{"compound": "orthorhombic magnesium gallium boride MgGaB4", "space_group": "Immm", "method": "MS2", "mean density of states in a window of roughly ±0.2 eV centred on E_F [states/eV per atom]": 0.144}
{"compound": "TaW4Cr4", "space_group": "I4/mmm", "system": "at 9 GPa", "method": "r²SCAN+rVV10", "mean density of states in a window of roughly ±0.2 eV centred on E_F [states/eV per atom]": 0.491}
{"compound": "monoclinic yttrium aluminum silicide Y2Al3Si2", "space_group": "C2/m", "method": "mBEEF", "mean density of states in a window of roughly ±0.2 eV centred on E_F [states/eV per atom]": 0.274}
{"compound": "cubic intermetallic CuSn3", "space_group": "Pm-3m", "method": "SCAN", "remark": "doubtful", "mean density of states in a window of roughly ±0.2 eV centred on E_F [states/eV per atom]": 0.331, "mean Fermi speed [10⁵ m/s]": 9.612}
{"compound": "Ti2ScN", "space_group": "R-3m", "method": "HSE06", "mean density of states in a window of roughly ±0.2 eV centred on E_F [states/eV per atom]": 0.763, "mean Fermi speed [10⁵ m/s]": 2.746}
{"compound": "tetragonal intermetallic Ag5Cu", "space_group": "P4/mmm", "method": "PBEsol+SOC", "mean density of states in a window of roughly ±0.2 eV centred on E_F [states/eV per atom]": 0.272}
{"compound": "rhombohedral TlCdSbS", "space_group": "R3m", "method": "r2SCAN", "mean density of states in a window of roughly ±0.2 eV centred on E_F [states/eV per atom]": 0.044}
{"compound": "monoclinic titanium tantalum chromium carbide Ti2Ta2Cr2C3", "space_group": "C2/m", "system": "at the lattice parameters of Ti2Ta2Nb2C3", "method": "optB86b-vdW", "mean density of states in a window of roughly ±0.2 eV centred on E_F [states/eV per atom]": 0.586}
{"compound": "orthorhombic intermetallic MoAu5", "space_group": "Cmmm", "method": "BEEF-vdW", "remark": "not the ground state", "mean density of states in a window of roughly ±0.2 eV centred on E_F [states/eV per atom]": 0.609, "spin polarization near E_F [%]": 3.31, "highest spin moment of any atom [μ_B]": 2.288}
{"compound": "W2Si3Ge", "space_group": "Amm2", "system": "+1.2% uniaxial strain along [100]", "method": "BLYP", "mean density of states in a window of roughly ±0.2 eV centred on E_F [states/eV per atom]": 0.105}
{"compound": "tetragonal yttrium nickel silicide YNiSi", "space_group": "I41md", "method": "HSE06", "mean density of states in a window of roughly ±0.2 eV centred on E_F [states/eV per atom]": 0.495}
{"compound": "Y3PdZn2", "space_group": "P4/mmm", "system": "+2.4% uniaxial strain along [001]", "method": "PBEsol", "mean density of states in a window of roughly ±0.2 eV centred on E_F [states/eV per atom]": 0.720, "strain-induced change in total energy [meV atom⁻¹]": 2.512, "uniaxial stress (tension positive) [GPa]": 1.755}
{"compound": "cubic intermetallic IrAg7", "space_group": "Fm-3m", "system": "at the lattice parameters of IrPd7", "method": "HSE06", "mean density of states in a window of roughly ±0.2 eV centred on E_F [states/eV per atom]": 0.307}
{"compound": "tetragonal intermetallic WMoPd4", "space_group": "P4/mmm", "system": "+4.5% shear, axes [001] and [110]", "method": "MVS", "mean density of states in a window of roughly ±0.2 eV centred on E_F [states/eV per atom]": 0.718}
{"compound": "trigonal titanium cobalt silicide TiCo2Si6", "space_group": "P-3m1", "system": "-3% isotropic strain within the (11-20) plane", "method": "HSE06", "mean density of states in a window of roughly ±0.2 eV centred on E_F [states/eV per atom]": 0.253}
{"compound": "cubic intermetallic Ru2NiAl", "space_group": "Fm-3m", "system": "+1% isotropic strain within the (001) plane", "method": "optPBE-vdW", "mean density of states in a window of roughly ±0.2 eV centred on E_F [states/eV per atom]": 1.205, "mean Fermi speed [10⁵ m/s]": 2.597, "strain-induced change in total energy [meV atom⁻¹]": 1.598, "average in-plane normal stress (+ tensile, − compressive) [GPa]": 2.022}
{"compound": "Sr2RuAlO6", "space_group": "Fm-3m", "method": "LDA", "remark": "not the ground state", "mean density of states in a window of roughly ±0.2 eV centred on E_F [states/eV per atom]": 0.537, "spin polarization near E_F [%]": -3.34, "highest spin moment of any atom [μ_B]": 0.852}
{"compound": "rhombohedral Sc5SeS4", "space_group": "R-3m", "method": "LDA", "mean density of states in a window of roughly ±0.2 eV centred on E_F [states/eV per atom]": 0.522}
{"compound": "tetragonal cerium cobalt nickel nitride Ce2CoNiN", "space_group": "P4/mmm", "method": "PBEsol+SOC", "mean density of states in a window of roughly ±0.2 eV centred on E_F [states/eV per atom]": 2.186, "highest spin moment of any atom [μ_B]": 0.609, "magnitude of the largest atomic orbital magnetic moment [μ_B]": 0.037}
{"compound": "cubic barium copper titanium hydride BaCuTiH6", "space_group": "F-43m", "system": "at the lattice parameters of SrCuTiH6", "method": "AM05", "mean density of states in a window of roughly ±0.2 eV centred on E_F [states/eV per atom]": 0.847, "spin polarization near E_F [%]": 83.14, "highest spin moment of any atom [μ_B]": 0.852}
{"compound": "orthorhombic vanadium titanium tantalum germanide VTiTaGe3", "space_group": "Imm2", "method": "LAK", "mean density of states in a window of roughly ±0.2 eV centred on E_F [states/eV per atom]": 0.707}
{"compound": "1T-palladium ditelluride", "system": "+0.75% shear, axes [0001] and [1-100]", "method": "r²SCAN+SOC", "mean density of states in a window of roughly ±0.2 eV centred on E_F [states/eV per atom]": 0.476, "strain-induced change in total energy [meV atom⁻¹]": 0.039, "σ_shear [GPa]": 0.071}
{"compound": "hexagonal intermetallic Mg2Ag3Cd3", "space_group": "P-6m2", "system": "-0.8% uniaxial deformation along [1-100]", "method": "LDA", "mean density of states in a window of roughly ±0.2 eV centred on E_F [states/eV per atom]": 0.300}
{"compound": "cubic intermetallic TiIrCuIn", "space_group": "F-43m", "system": "-1.6% isotropic strain within the (111) plane", "method": "vdW-DF3-opt1", "mean density of states in a window of roughly ±0.2 eV centred on E_F [states/eV per atom]": 0.823, "mean Fermi speed [10⁵ m/s]": 2.927}
{"compound": "rhombohedral niobium molybdenum lead germanide Nb3Mo3PbGe", "space_group": "R3", "system": "+2% uniaxial deformation along [0001]", "method": "HSEsol+SOC", "mean density of states in a window of roughly ±0.2 eV centred on E_F [states/eV per atom]": 0.337}
{"compound": "orthorhombic zirconium titanium carbide ZrTi2C", "space_group": "Cmmm", "method": "WC", "mean density of states in a window of roughly ±0.2 eV centred on E_F [states/eV per atom]": 0.914, "mean Fermi speed [10⁵ m/s]": 2.653}
{"compound": "hexagonal hafnium vanadium antimonide Hf6VSb2", "space_group": "P-62m", "system": "+3.6% shear, axes [1-100] and [0001]", "method": "PBEsol", "mean density of states in a window of roughly ±0.2 eV centred on E_F [states/eV per atom]": 0.761, "strain-induced change in total energy [meV atom⁻¹]": 6.967, "σ_shear [GPa]": 3.007}
{"compound": "tetragonal intermetallic MnPt4Ni3", "space_group": "I4/mmm", "method": "r2SCAN", "mean density of states in a window of roughly ±0.2 eV centred on E_F [states/eV per atom]": 0.799, "spin polarization near E_F [%]": -54.50, "highest spin moment of any atom [μ_B]": 3.938}
{"compound": "Ta3MoN2", "space_group": "P3m1", "system": "-3% biaxial strain in the (0001) plane", "method": "r2SCAN", "mean density of states in a window of roughly ±0.2 eV centred on E_F [states/eV per atom]": 0.492, "strain-induced change in total energy [meV atom⁻¹]": 20.92, "average in-plane normal stress (+ tensile, − compressive) [GPa]": -9.380}
{"compound": "rhombohedral magnesium hafnium bismuth oxide Mg2HfBiO6", "space_group": "R3", "system": "+2.4% isotropic strain within the (0001) plane", "method": "PBEsol", "mean density of states in a window of roughly ±0.2 eV centred on E_F [states/eV per atom]": 0.485, "strain-induced change in total energy [meV atom⁻¹]": 11.70, "average in-plane normal stress (+ tensile, − compressive) [GPa]": 6.627}
{"compound": "tetragonal intermetallic FePd2Ni", "space_group": "I4/mmm", "method": "PBEsol", "mean density of states in a window of roughly ±0.2 eV centred on E_F [states/eV per atom]": 0.957, "mean Fermi speed [10⁵ m/s]": 2.661, "spin polarization near E_F [%]": -61.39, "highest spin moment of any atom [μ_B]": 3.065, "MCA energy (positive for easy-axis anisotropy) [meV atom⁻¹]": -0.144, "magnetocrystalline anisotropy energy density (positive for an easy axis) [MJ/m³]": -1.794}
{"compound": "MnTe", "space_group": "P63/mmc", "experiment": "ordered moment 5 μB (NiAs type, for Mn)", "method": "LDA", "mean density of states in a window of roughly ±0.2 eV centred on E_F [states/eV per atom]": 0.570, "mean Fermi speed [10⁵ m/s]": 2.673, "highest spin moment of any atom [μ_B]": 3.494}